Calculations on the band of the O-H stretch of OH bonded to Ga and In (one mode per cell) at the reacting site after the step O-H* + AlMe3 → O-AlMe2* + CH4 on a-InGaZnO₄ surface at a coverage of 6.9 OH/nm² (1.2 nm² per periodic cell) with PBEsol (remark: not checked against measurements; one small patch, and a learned potential made the glass; the product may have lower forms; rough, from few k-points) yield an in-plane infrared intensity I_x + I_y per cell of 23 km/mol. With PBEsol, we obtain for the band of the O-H stretch of OH bonded to Hf (the highest in wavenumber of 3 such; one mode per cell) at the reacting site before the step Hf-O-H* + SiH(NMe2)3 → Hf-O-SiH(NMe2)2* + HNMe2 (earlier: HfCl4 binds at O-H and loses Cl as HCl, then H2O replaces the grafted group's Cl with OH, releasing HCl (three times)) on (101) surface of α-cristobalite SiO₂ with 4.9 Q³ silanols/nm² (1.6 nm² per periodic cell) (remark: not checked against measurements) an infrared intensity per cell for polarization perpendicular to the surface of 110 km/mol.